First-principles data

In2BiSb in P21/m; HSE12s; theoretical band gap 0.0 eV
Ru5Ir2Si2Ge2 in #156; PBEsol+DMFT; theoretical band gap 0.0 eV
VNbCo6 in P-6m2; HISS; theoretical band gap 0.0 eV
Mg4Li3Ge in R-3m, on the lattice of Mg4Ag3Ge; HSE06; theoretical band gap 0.0 eV
NiTl2F6 in #164; PBEsol; theoretical band gap 0.9 eV
Ti4MoCo in #65; HSE06; theoretical band gap 0.0 eV
Sr12Si3GeO4 in #6, uniaxially strained by -1.5% along [001]; PBEsol; theoretical band gap 0.2 eV
Au4CuIn in #216; HSE06; theoretical band gap 0.0 eV